DFT results

Formula & Symmetry & Theory & Width of hyperbolic range [eV] & Mean interband ε2 from 800 to 2500 nm \\
\hline
Pd$_7$SbTe$_2$ & I4/mmm, no. 139 & r2SCAN meta-GGA & 0.00 & 35 \\
SrLaSn$_2$ & P4/mmm, no. 123 & r2SCAN meta-GGA & 0.00 & 18 \\
CaNiAg & Imma, no. 74 & r2SCAN meta-GGA & 0.00 & 44 \\
MgIn$_2$Ga$_6$ & P6/mmm, no. 191 & r2SCAN meta-GGA & 0.00 & 55 \\
SrPt2GaSi & P4/nmm & r2SCAN meta-GGA & 0.00 & 42 \\
Ag$_3$ZnGa$_6$ & P$\bar{3}$m1, no. 164 & r2SCAN meta-GGA & 0.00 & 74 \\
LaNi$_5$Si$_3$ & Cmcm, no. 63 & r2SCAN meta-GGA & 0.00 & 39 \\
Na$_3$PoS$_2$ & Ibam, no. 72 & r2SCAN+rVV10 & 0.90 & 1.8 \\
CuAu$_5$Ga$_4$ & C2/m, no. 12 & r2SCAN meta-GGA & 0.00 & 59 \\
BaAg$_4$In$_2$ & I4/mcm, no. 140 & r2SCAN meta-GGA & 0.00 & 23 \\
Nb$_{14}$PtSn & Cmmm, no. 65 & r2SCAN meta-GGA & 0.00 & 63 \\
TiPtZn & P$\bar{3}$m1, no. 164 & r2SCAN meta-GGA & 0.00 & 50 \\